Simulation summary

A surface Si atom (bonded to 3 O, and to F of the adsorbate; 1.2 Å below the adsorbate-free surface's top heavy atom) beside reacted hexafluorobutadiene (split into C5H3F5 (with CH3 from the slab, with no bond to the surface) and F (on Si)) on amorphous SiO2 bearing 4.1 silicon-bound CH3 groups per square nanometer (surface concentration Γ = 0.69 nm⁻²) was studied in r²SCAN on r²SCAN+rVV10 geometries (remark: one small patch, and a learned potential made the glass; other products may be lower), where its ground-state q_Bader(Si) equals 3.23 e and its Si Bader charge (core-hole state, incl. hole charge) equals 3.50 e.